Simulation summary

With PBE+SOC, we obtain for the (110) face of ordered Ga$_{0.5}$Al$_{0.5}$As in Pmn2$_1$ (3.6 Å thick layer) an ionization potential of 4.98 eV.